Simulation summary

We ran rev-vdW-DF2 on the band of the bend of OH bonded to Si (mixed with the Si-O stretch of OH bonded to Si; motion of the slab's own bonds; 5 modes per cell) at the reacting site after the step O-SiMe3* + Si2Cl6 → O-Si(SiCl3)Cl2* + SiMe3Cl (earlier: SiMe3(NMe2) binds at O-H and loses NMe2 as HNMe2; SiCl3 = trichlorosilyl) on low-cristobalite SiO2(101) (single-silanol coverage: 4.9 nm⁻²) (cell area 1.6 nm²) (remark: not checked against measurements; the product may have lower forms) and found that its infrared intensity (per cell, field normal to the surface) is 290 km/mol.